Within strained cells' levels (r2SCAN, without spin-orbit coupling), Sr3LaBi3 (C2, #5) is found to have an electrons' deformation potential of 2.0 eV.